Computed values

Compound	Space group	Functional	Result
Sr2LaSi6	P6/mmm	r²SCAN	ρλ figure of merit along the worst transport axis 31.2 ×10⁻¹⁶ Ω m²
Sr2Ca3Si7	P-62m	r²SCAN	main component Vzz of the EFG tensor at Sr -2.85 ×10²¹ V/m²; asymmetry parameter of the electric field gradient at Sr 0.00; Sr NQCC (absolute value) 21.0 MHz; frequency of the uppermost Sr NQR line 3.50 MHz; main component Vzz of the EFG tensor at Ca -0.45 ×10²¹ V/m²; asymmetry parameter of the electric field gradient at Ca 0.70
PbTh(AsO4)2	C2/m	r²SCAN shifted to the HSE06 gap	nb(589 nm) 1.83; index of refraction at 589 nm approximately perpendicular to the bc-plane 1.86; principal refractive index at 589 nm (axis inclined 10° to c) 1.92
Sr2Ni3GaGe4	P-4m2	r²SCAN	elastic constant C11 155 GPa; elastic constant C12 42.8 GPa; elastic constant C13 66.7 GPa; elastic constant C33 145 GPa; elastic constant C44 48.2 GPa; elastic constant C66 32.9 GPa
NpSn2F8	C2/m	r²SCAN+rVV10 shifted to the HSE06 gap	direct absorption edge (α = 1 μm⁻¹) 3.49 eV; theoretical absorption threshold measured from the band-gap energy 0.18 eV; direct absorption edge (α = 10 μm⁻¹) 4.40 eV; direct absorption coefficient at 589 nm 0.00 per μm; maximum theoretical PV efficiency for a 0.5-micrometer-thick absorber (direct absorption only) 1.3 %
KNaNbOF5	P4/nmm	HSE	theoretical E_gap 6.50 eV
RbAu4In6	P-6m2	r²SCAN	reflectance at 450 nm 70 %; reflectance at 550 nm 69 %; reflectance at 633 nm 73 %; reflectance at 650 nm 73 %
TlMnSnBr6	P312	r²SCAN+U+rVV10 shifted to the HSE06 gap	long-wavelength index of refraction 2.24; electronic dielectric constant 5.03; real part of the complex refractive index at 589 nm 2.16; Δn(λ → ∞) 0.088; birefringence Δn at 589 nm 0.111; direct absorption edge (α = 1 μm⁻¹) 0.90 eV
C14H20N2NiO8S2	P-1	r²SCAN+rVV10 shifted to the HSE06 gap	refractive index at 589 nm for light polarized at 3° to b 1.57; n(589 nm) at 29° from the a axis 1.84; principal refractive index at 589 nm (axis inclined 30° to c) 2.01
Ta3Co5B2	P4/mbm	r²SCAN	bulk modulus K 260 GPa
Sc5MgAu6	Immm	r²SCAN	Sc 3d projected DOS at the Fermi level (states/eV per Sc atom) 0.75; Au 5d projected DOS at the Fermi level (states/eV per Au atom) 0.084
La4MgMn3O12	P-1	r²SCAN+U	magnetization 0.54 T; spin polarization at EF 100 %